Calculated properties

According to HSEsol, Cd2PbSeTe2 (Cm, No. 8) (-0.75% axial strain in the [010] direction) has a calculated band gap of 1.83 eV.